Crystal, Symmetry, Theory, Remark, Sn2S3Se–Sn2S3Te mixing energy (Pm endmembers as reference) [meV per atom]
Sn4S6TeSe, "Pm, #6", PET-OMat-S (machine-learned potential), doubtful: it includes the strain energy of another functional's geometry, 0.108